crystal	space group	system	functional	remark	result
TaN	P-6m2, #187	dissolved Sb, rich limits set by the pure elements or spontaneous vacancies, ignoring other compounds	optB86b-vdW on r2SCAN geometries	the same calculation in r2SCAN missed its lab check; this route is in doubt	activation energy for N-vacancy-mediated diffusion at equilibrium under Ta-rich conditions, referenced to the most stable site 8.99 eV; Q (V_N mechanism, equilibrium, N-rich, from the most stable site) 17.00 eV
H2 adsorbed on bare Ni(111)	-	coverage 1.20 per nm², reacted: split into 2 × H (on Ni), 1 H-H bond opened	vdW-DF2	the same calculation in r2SCAN+rVV10 missed its lab check; other products may be lower	reaction energy for chemisorption from the gas, with reaction at the surface (negative = exothermic) -0.43 eV
elementary step SiH(CH3)3* → SiH(CH3)2* + CH3* on the Mo(110) surface precovered by acetylacetonate (2.3 per nm²)	-	1.75 nm² cell, acac: acetylacetonate	RPBE//rev-vdW-DF2	the layer has a lower arrangement that the search missed; only an estimate, as no saddle converged; further bonds break past the saddle	apparent activation energy relative to the gas-phase reactant 2.63 eV
gas-phase dissociative electron attachment e⁻ + Ru(MeCp)(NH2) → Ru(MeCp)⁻ + NH2	-	-	CCSD(T)//ωB97X-D3(BJ)	not checked against measurements; some of this molecule's thresholds have a large triples correction; a ground state's spin is unsure	0 K thermochemical limit for the reaction 3.53 eV
Al3Y	P63/mmc	interstitial Cl next to a vacancy of Y	r2SCAN + defect scattering theory	not checked against measurements; another form may be the real one	direction-averaged residual resistivity per atomic percent in the dilute limit 54.3 μΩ cm per at.%; dρ_0,a/dc (c → 0) 72.3 μΩ cm per at.%; c-axis residual resistivity per atomic percent in the dilute limit 18.4 μΩ cm per at.%
bare β-Ga2O3 (010) surface	-	surface Ga atom (bonded to 3 O, and to N of the adsorbate; 0.1 Å below the adsorbate-free surface's top heavy atom; one of 2 alike) beside intact adsorbed SiMe2(NMe2)2, coverage 0.73 per nm²	PBEsol ΔSCF on r2SCAN+rVV10 geometries	its lab check passed, but had no case like this; the surface is metastable, as it has a lower form; at best metastable, as a reacted form is lower	ΔEB(Ga 2p3/2) relative to the substrate line 0.04 eV
the reaction AlCl3* → AlCl2* + Cl* on Rh(100)	-	-	rev-vdW-DF2	this method missed its lab check; it probably has a faster way to split	transition-state energy relative to the adsorbed reactant 0.09 eV; apparent activation energy relative to the gas-phase reactant -2.32 eV
Ga:ZrO2 in the antipolar Pbca phase, 6.25 cation% Ga, with compensating V_O on 1.56% of O sites	-	clamped to the polar phase's (111) plane at +3% biaxial strain, in its own lowest orientation, one quasi-random Zr30Ga2O63 cell	r2SCAN+rVV10	not checked against measurements	minimum pseudocubic lattice parameter 5.098 Å; intermediate edge length of the pseudocubic cell 5.141 Å; longest pseudocubic lattice parameter 5.294 Å
clean Si(001)-2×1 whose outermost atomic layer is Ge	-	reaction Sb (second layer) + Ge (top layer) → Sb (top layer) + Ge (second layer) (direct exchange between the top two layers; the two bonded atoms swap places directly, with no adatom or vacancy to help), 2.36 nm² cell	RPBE//r2SCAN+rVV10	not checked against measurements; its electronic state is in doubt	forward activation energy, maximum minimum-to-transition-state rise 0.97 eV; activation energy of the reverse step, largest rise from a minimum to a saddle 1.49 eV
a-Si:H with 10 at.% H (H12Si108 model)	-	reaction Si-Si + HCl → Si-Cl + H-Si of one molecule with one Si-Si bond, at one 2.29 Å bond picked as typical, with the attacked Si bonded to 1 H and 3 Si, and the leaving Si to 4 Si at angles of 103°, 113° and 123° to the bond	r2SCAN on r2SCAN+rVV10 geometries	barely checked against measurements; a learned potential made the glass; probably about 0.2 eV too low, to judge by coupled cluster on molecules; the attacked bond doesn't fully break	Ea (from the molecule's lowest state next to the bond) 0.19 eV
ferroelectric orthorhombic HfO2	-	Ta substitutional on Hf, charge -1, spin 1, about C1 symmetry, nucleus: Hf with 7 O at 2.05 to 2.23 Å, 3.42 Å from the atom with the most spin, mean of 2 alike	DD-PBE0 on HSE06 geometries	hardly checked against measurements for such a metal; the electron may be partly the host's own; the isotropic part lacks core polarization	A_iso(¹⁷⁷Hf) 8.24 MHz; dipolar ¹⁷⁷Hf hyperfine coupling constant T (A∥ = a_iso + 2T) -0.24 MHz
β-Si3N4(0001) with 6.0 NH2 and 6.0 NH per nm²	-	band of the N-H stretch of hydrogen-bonded NH bonded to two Si (one mode per cell) at the reacting site after the step N-HfCl(NH2)2* + NH3 → N-Hf(NH2)3* + HCl (earlier: HfCl4 binds at N-H and loses Cl as HCl, then NH3 replaces the grafted group's Cl with NH2, releasing HCl (twice)), 1.5 nm² cell	rev-vdW-DF2	the product may have lower forms	⟨d⟩ of the stretching bonds 1.034 Å
GaN	P6_3mc, #186	Se on N's site at the threading edge (a-type) dislocation, Burgers vector 1/3⟨11-20⟩, line along [0001], glide plane (1-100), core structure: 8 ring, one defect per 10.4 Å of line	r2SCAN	not checked against measurements	Fermi level above the bulk VBM at which the defect at the core changes between charge states +1 and 0 1.47 eV; Fermi level above the bulk VBM at which the defect at the core changes between charge states 0 and -1 1.58 eV
uncoated wurtzite-phase ZnO (10-10)	-	ordered monolayer of the carboxylic acid C19H38O2 (R-COOH → RCOO* + H*, R = octadecyl, H* on a surface anion), 2.98 molecules per nm², 1 per cell	BEEF-vdW on rev-vdW-DF2 geometries	not checked against measurements	energy change per molecule on reaction of the gas with the uncoated surface (negative if energy is released) -3.27 eV
4H-SiC	P6_3mc, #186	Cl–B defect pair (Cl_C–B_Si), in its lowest form at each charge	DD-r2SCAN	not checked against measurements	Ω_rel for q = +1 with EF at the valence-band maximum 4.4 Å^3; relaxation volume (charge state +1, electron reservoir at the CBM) 4.9 Å^3; biaxial strain coefficient of the formation energy ((001) plane, tensile strain positive) in charge state +1, Fermi energy at the valence-band maximum -187 meV/%; strain derivative of the defect formation energy for uniaxial stress along [100] (tensile strain positive), charge state +1, EF at the VBM, minimum over defect orientations -102 meV/%; strain coefficient of the formation energy (tension positive) for uniaxial loading along [100] with free lateral relaxation, most positive over orientations, charge +1, Fermi level at EV -40 meV/%
reaction Ru(hfac)2(CO)2* → Ru(hfac)2(CO)* + CO* on Ru(0001) precovered with 3.8 NH per nm²	-	1.59 nm² cell, hfac: hexafluoroacetylacetonate	harmonic transition-state theory on r2SCAN+rVV10//rev-vdW-DF2	the same calculation in rev-vdW-DF2 missed its lab check on clean surfaces' barriers; any barrier to entering the layer is left out; may be too fast, as any rise to the separated fragments isn't counted	log10 γ (reaction probability per gas-phase collision with the surface, no blocking by the layer, 300 °C) 0.0